DFT results

[HSE03] CaMgZn2Cd [I-4m2, tetragonal]: electronic density of states near the Fermi level (within about 0.2 eV) = 0.461 states/eV per atom